* Cr2 Li1 O8 Sc1 in I-4m2: r2SCAN+U calculated least direct gap 2.09 eV
* Na2 O7 W2 in Cmc21: HSE calculated least direct gap 3.86 eV, calculated band gap with spin-orbit coupling 3.53 eV
* Cd1 Cu2 S3 Se1 Sn1 in Cm: r2SCANh calculated least direct gap 0.90 eV, density 5.04 g/cm³, energy above competing phases 3 meV/atom
* AgCuAl2S4 in I-42m: HSE calculated least direct gap 2.58 eV, calculated band gap with spin-orbit coupling 2.56 eV
* Cu2 Mg1 S2 Si1 Te2 in C2: HSE calculated least direct gap 2.21 eV, calculated band gap with spin-orbit coupling 2.11 eV
* Ba1 F6 Sn1 in R-3: HSE calculated least direct gap 7.92 eV, calculated band gap with spin-orbit coupling 7.87 eV
* SrZn2As2 in P-3m1: HSE calculated least direct gap 1.10 eV, calculated band gap with spin-orbit coupling 0.99 eV, density 5.40 g/cm³, energy above competing phases -96 meV/atom
* AgZn2InTe4 in Pm: HSE calculated least direct gap 0.90 eV, calculated band gap with spin-orbit coupling 0.78 eV
* Se4 Si1 Zn2 in I-42m: HSE calculated least direct gap 3.31 eV
* defect chalcopyrite ZnGa2Te4: HSE calculated least direct gap 1.94 eV, calculated band gap with spin-orbit coupling 1.57 eV [measured: band gap = 1.35 eV (defect chalcopyrite, 298 K, structure uncertain)]
* h-BaTiO3: HSE calculated least direct gap 3.33 eV, calculated band gap with spin-orbit coupling 3.33 eV [measured: BaTiO3 (P4mm): smallest direct gap = 3.05 eV (298 K, optical absorption); BaTiO3 (tetragonal, P4mm): band gap = 3.3 eV]
* Cu2 Sc1 Te4 Y1 in P2/m: HSE calculated least direct gap 1.15 eV
* As1 Ni1 O4 Rb1 in R-3: r2SCAN+U calculated least direct gap 3.72 eV, calculated band gap with spin-orbit coupling 3.70 eV
* Ho3TaO7 in C2221: HSE (remark: 4f levels left out) calculated least direct gap 5.40 eV, calculated band gap with spin-orbit coupling 5.08 eV
* B2 Ho1 O6 Sc1 in R-3: HSE (remark: 4f levels left out) calculated least direct gap 6.60 eV
* Ca5 O6 Zn1 in C2: HSE calculated least direct gap 4.98 eV